{"compound": "gaseous PFCl2", "system": "name: dichlorofluorophosphine", "method": "binary-encounter-Bethe (BEB) theory on Hartree-Fock orbitals with an ωB97M-V threshold", "remark": "this method missed its lab check", "maximum of the total ionization cross section σ_ion(E) for electron collisions [Å²]": 9.47}